DFT results

## CH3CH(CH3)OH* → CH3CH(CH3)O* + H* on Ir(111) with 2.5 Me-amd per nm², 1.61 nm² cell, Me-amd: N,N'-dimethylacetamidinate
RPBE//rev-vdW-DF2 results
remark: it binds differently on the clean surface; the clean surface's cell may differ in width
change in apparent activation energy relative to the clean surface, both measured from the gas phase: 0.50 eV

## the reaction Ru(CH2CHCHCH2)(PhEt)* → Ru(CH2CHCCH2)(PhEt)* + H* on Ru(10-15) precovered with 5.9 CO per nm², 1.69 nm² cell, PhEt: ethylbenzene
r2SCAN+rVV10//rev-vdW-DF2 results
remark: the same calculation in rev-vdW-DF2 missed its lab check on clean surfaces' barriers
change in apparent activation energy relative to the clean surface, both measured from the gas phase: 0.51 eV

## the reaction Mo(PF3)6* → Mo(PF3)5* + PF3* on Mo(110) precovered with 8.0 CO per nm², 1.75 nm² cell
optB88-vdW//rev-vdW-DF2 results
remark: the same calculation in rev-vdW-DF2 missed its lab check on clean surfaces' barriers; the clean surface's value is doubtful
change in apparent activation energy relative to the clean surface, both measured from the gas phase: 0.12 eV

## H2O* → OH* + H* on Rh(111) with 2.5 Me-amd per nm², 1.57 nm² cell, Me-amd: N,N'-dimethylacetamidinate
RPBE//rev-vdW-DF2 results
remark: it binds differently on the clean surface; the clean surface's cell may differ in width
change in apparent activation energy relative to the clean surface, both measured from the gas phase: 0.16 eV